Computed values

PBEsol on HSE06 geometries gives Pt on Si's site next to interstitial Li in diamond cubic Si (space group Fd-3m) (charge -1, spin 1, about Cs symmetry) (remark: the ground state is unsure; sensitive to the k-mesh) a summed spin population Σρ(Li) of 0.03 electrons, a summed spin population Σρ(Pt) of 0.28 electrons and a summed spin population Σρ(Si) of 1.69 electrons.
r2SCAN meta-GGA gives an O atom (bonded to 1 In and 2 Zn; to 1 In and 3 Zn without the defect; 2.71 Å from the defect) at an O vacancy holding two H (charge 0; as two H on metals; the missing O was bonded to 4 Zn; nearest metals Zn at 1.7 Å, Zn at 2.0 Å, Zn at 2.1 Å, Zn at 2.6 Å and In at 3.1 Å) in amorphous indium zinc oxide with an atomic In:Zn ratio of 1:5 (remark: not checked against measurements; a learned potential made the glass; with the core hole its sign may differ) an initial-state O 1s core-level binding energy shift relative to the O average in the defect-free film of -0.14 eV and an initial-state O 1s core-level binding energy shift relative to the same atom in the defect-free structure of -0.11 eV.
r2SCAN+rVV10 gives the band of the antisymmetric Si-O stretch of O bonded to two Si (one mode per cell) at the reacting site before the step O-SiMe3* + Sn(NMe2)4 → O-Sn(NMe2)3* + SiMe3(NMe2) (earlier: SiMe3(NMe2) binds at O-H and loses NMe2 as HNMe2) on α-cristobalite SiO2(101) with 4.9 single silanols per nm² (1.6 nm² cell) an average interatomic distance in the bonds that stretch of 1.626 Å and an interatomic force constant along the bond axis, from the Cartesian Hessian of 25.6 eV/Å².
r2SCAN meta-GGA gives P migration by the interstitial mechanism in RuO2 (space group P42/mnm) (at the highest saddle for diffusion in three dimensions, P next to 5 O) (remark: run without spin, though r2SCAN would give the crystal moments) a net Bader charge of phosphorus of 3.16 e and a P Bader volume of 4.0 Å³.
harmonic transition-state theory on RPBE//rev-vdW-DF2 gives the reaction SiCl<sub>4</sub>* → SiCl<sub>3</sub>* + Cl* on Si-terminated CoSi<sub>2</sub>(111) precovered with 9.0 Cl per nm² (surface cell area 1.12 nm²) (remark: the barrier may be too high, as the path starts above the reactants' lowest state; the saddle has no imaginary mode on a rigid slab; the surface itself rearranges; the layer rearranges into a higher form than its reference, and a lower one may exist; may include a further rebuilding of the surface; the saddle is mainly another motion than the bond's breaking; may be too fast, as any rise to the separated fragments isn't counted) a log10(reaction probability per collision from the gas) at 300 °C, site blocking by the layer ignored of -43.6.
PBE0-D3(BJ)/SMD//B3LYP-D4 gives the aqueous exchange reaction with reactants H<sub>3</sub>PO<sub>4</sub> + Sn(OH)(CH<sub>3</sub>)<sub>2</sub>(OSn(OH)<sub>2</sub>(CH<sub>3</sub>)) and products Sn(OH)(CH<sub>3</sub>)<sub>2</sub>(OP(O)(OH)<sub>2</sub>) + Sn(OH)<sub>3</sub>(CH<sub>3</sub>) (1 molar in pure water, molecules treated as undissociated, explicit solvent omitted) (remark: checked against only a few measurements) a change in Gibbs energy on reaction at 25 °C of -47.7 kJ mol⁻¹.
HSE06 + one-dimensional multiphonon theory gives the H-O pair (H<sub>i</sub>–O<sub>N</sub>) in beta-trisilicon tetranitride (N site in a shell of 3 Si, mean radius 1.74 Å, charge states -1 and -2 with net moments of 1 μB and 0 μB respectively, the -1 state being metastable) (remark: one charge is never the lowest (negative U); it has rearranged away from the named sites; the pair isn't bound at some charges; one vibration describes it poorly; other routes probably dominate; depends on where the coupling is taken; such values missed their lab check badly, and real capture can be far faster) a σ<sub>p</sub>(T = 300 K) for direct multiphonon capture of a hole at a defect of charge -2 of 6.7e-23 cm², a σ<sub>p</sub>(T = 150 K) for direct multiphonon capture of a hole at a defect of charge -2 of 5.3e-23 cm², a σ<sub>p</sub>(T = 450 K) for direct multiphonon capture of a hole at a defect of charge -2 of 1.6e-22 cm², a hole trapping coefficient at room temperature via direct multiphonon emission, trap charge state -2 prior to capture of 7.7e-16 cm³/s and an E<sub>a</sub> of the hole-capture cross-section σ<sub>p</sub>(T) around 300 K (initial charge state q = -2) of 0.03 eV.
r2SCAN+rVV10 gives an isolated Ni atom adsorbed on the bare (101) facet of anatase TiO<sub>2</sub> (remark: this method missed its lab check on metal adatoms; the adatom is metastable, as it's lower once it enters or rearranges the surface; it lies within the top layers, so is no ordinary adatom) an adsorption energy relative to the free atom (negative = bound) of -3.162 eV.